First-principles data

| Formula | Space group | System | Method | Result |
|---|---|---|---|---|
| Ca2MgSiF2 | P63/mmc | (10-10) surface | DFT (r2SCAN) | VBM depth below vacuum 2.8 eV |
| Mg2NiCuGeP | Pmm2 | (011) surface, no spin | DFT-PBEsol | E_surf 1.1 J m-2 |